crystal; space group; theory; density of states at the Fermi energy [per eV per atom]
BaTiAs2; P4/nmm, No. 129; r²SCAN; 0.06
CuNi2CrO6; P21/m, No. 11; r²SCAN+U; 0.042
TaMo4C; P4/nmm, No. 129; r²SCAN; 0.42
DyZr3N2; P63/mmc, No. 194; r²SCAN; 0.284